Simulation summary

PBEsol run on MoWN2 (P-3m1, no. 164), (0001) biaxial strain, ε = +0.5% finished: strain normal to the (0001) plane = -0.324 %
PBEsol run on Zn2GeHfO6 (R3, no. 146), (0001) biaxial strain, ε = +1.6% finished: strain normal to the (0001) plane = -1.394 %